(101)-oriented α-cristobalite SiO2 with surface concentrations of 2.4 × 10¹⁴ OSi(CH3)3/cm² and 2.4 × 10¹⁴ OH/cm², F atom (bonded to Si of the surface) of reacted F2 (split into F (on Si) and CH3F (with CH3 from the slab, with no bond to the surface)), θ = 0.61 nm⁻² by r2SCAN+rVV10 (remark: one of several forms of this termination; other products may be lower) → d(F–Si_surf) 1.60 Å, height h above the top non-H atom of the adsorbate-free slab -0.2 Å
elemental silicon, indium–fluorine defect pair (In_Si–F_i), charge state 0, C1 symmetry, close to Cs by RPBE at r2SCAN's lattice → d(F–Si) at the defect (64-atom host supercell, 1 k-point) 1.680 Å